Calculated properties

## the gas-phase reaction AuMe3(SMe2) → AuMe3 + Me2S
PBE0-D3(BJ) results
length of the Au-S bond to the dissociating ligand before dissociation: 2.400 Å
total bond order to the leaving ligand (Wiberg-Mayer analysis): 0.28
relaxed stretching force constant of the bond being broken: 109 N/m
net Bader charge on the leaving group in the reactant: 0.25 e
unrelaxed electronic dissociation energy: 140 kJ mol⁻¹